Calculated properties

[r2SCAN] amorphous In-Ga-O with In:Ga = 1:5, Ga atom (bonded to 4 O; 3.66 Å from the defect) at interstitial H (charge +1; as a hydroxyl; nearest metals Ga at 2.3 Å, In at 2.4 Å, Ga at 2.5 Å, In at 2.7 Å and Ga at 2.8 Å) (remark: such values missed their lab check; a learned potential made the glass): ⁷¹Ga quadrupolar coupling constant C_Q = 26.3 MHz, asymmetry parameter η of the electric field gradient tensor = 0.60